Calculated properties

Within r²SCAN+rVV10, the band of the bend of OH bonded to Si (mixed with the Si-O stretch of OH bonded to Si; motion of the slab's own bonds; the lower in wavenumber of 2 such; one mode per cell) at the reacting site after the step Y-O-H* + HfCl4 → Y-O-HfCl3* + HCl (earlier: YCp3 binds at O-H and loses Cp as CpH, then H2O replaces the grafted group's Cp with OH, releasing CpH (twice)) on α-cristobalite SiO2(101) with a single-silanol density of 4.9 nm⁻² (cell area 1.6 nm²) (remark: one OH had gained or lost an atom beforehand, which the equation doesn't show; the product may have lower forms; less sure, as it couples to atoms that were held) is found to have a share of the named motion in the band of 53 %.
Within DFT-HSE06, a Zn dopant on an Al site (Zn_Al) in w-aluminum nitride (charge 0, spin 1/2, about C3v symmetry, nucleus: Al with 4 N at 1.85 to 1.91 Å, 3.76 Å from the atom with the most spin, mean of 6 alike) is found to have a quadrupole coupling eQVzz/h of ²⁷Al of -3.20 MHz, a field-gradient asymmetry η of 0.87 and a net spin on the atom (in its Voronoi cell) of -0.001 electrons.
A Te dopant on an O site (Te_O) in α-aluminium oxide (M_tot = 0 μ_B at q = 0, M_tot = 1 μ_B at q = -1) was studied in DFT-r2SCAN (remark: one charge is never the lowest (negative U); one vibration describes it poorly; one charge would lose its carrier to a band; such values missed their lab check), where its Huang Rhys factor (charge 0, from the geometry of charge -1) equals 86, its effective phonon energy (charge 0, along the 0/-1 configuration coordinate) equals 27 meV, its effective phonon energy (charge -1, along the 0/-1 configuration coordinate) equals 30 meV and its emission width at 0 K (hole capture at charge -1) equals 0.66 eV.
Within rev-vdW-DF2//r²SCAN+rVV10, the ligand transfer F* + Ga(CH3)3 → CH3* + GaF(CH3)2, which hands CH3 to a top Hf atom (originally bonded to 5 F and 1 O) on amorphous HfO2 with 6.7 F per nm² (1.19 nm² cell) (remark: not checked against measurements; one patch of a glass that a learned potential made; the surface is metastable, as it has a lower form) is found to have an energy of the most strongly bound state found (relative to the separated reactants) of -0.98 eV and a reaction energy (from the most strongly bound state found to the separated products) of 1.89 eV.
Within ωB97M-V/SMD//B3LYP-D4, the intermediate in the aqueous cleavage of the Si-C bond of Si(OH)3-CH3 (a cluster model of a low-k organosilicate) by F⁻ (4 further explicit waters, etchant at 1 mol/L, associative path; at this point: adduct) is found to have a Si-C Wiberg bond order (bond to the leaving group) of 0.76, an intrinsic atomic orbital charge on the central Si of 1.81 e, an intrinsic atomic orbital charge on the leaving C of -0.93 e and a Si-F Wiberg bond order (new bond) of 0.38.
An O atom (bonded to 3 Ga; 3.54 Å from the defect) at interstitial H (charge -1; as a hydroxyl; nearest metals Ga at 2.5 Å, Ga at 2.5 Å, Ga at 2.7 Å, Ga at 3.2 Å and Ga at 3.2 Å) in Ga2O3 with an amorphous structure was studied in DFT-r2SCAN (remark: not checked against measurements; a learned potential made the glass; metals trap two of the electrons; without the cell's charged background, about 0.2 eV higher per unit of positive charge; with the core hole its sign may differ), where its initial-state O 1s binding-energy shift (relative to its element's mean in the defect-free film) equals 0.01 eV and its initial-state O 1s binding-energy shift (relative to the same atom without the defect) equals 0.02 eV.
A Si dopant on a B site (Si_B) in h-boron nitride (space group P63/mmc) (at the measured lattice, charge 0, spin 1/2, about C3v symmetry, nucleus: Si with 3 N at 1.69 Å, part of the defect and with the most spin) was studied in PBEsol on HSE06 geometries (remark: the isotropic part lacks core polarization), where its isotropic ²⁹Si hyperfine coupling a equals -757 MHz and its axial ²⁹Si hyperfine coupling b (A∥ = a + 2b) equals -57.2 MHz.
gaseous SH(OEt) (name: ethoxohydridosulfur) was studied in G0W0@ωB97X-D3(BJ)//ωB97X-D3(BJ), where its binding energy of occupied level 1 (counted from the highest, with levels of like energy grouped) equals 9.5 eV, its binding energy of occupied level 2 (counted from the highest, with levels of like energy grouped) equals 10.9 eV, its binding energy of occupied level 3 (counted from the highest, with levels of like energy grouped) equals 12.5 eV, its binding energy of occupied level 4 (counted from the highest, with levels of like energy grouped) equals 13.2 eV, its binding energy of occupied level 5 (counted from the highest, with levels of like energy grouped) equals 14.0 eV and its binding energy of occupied level 6 (counted from the highest, with levels of like energy grouped) equals 14.6 eV.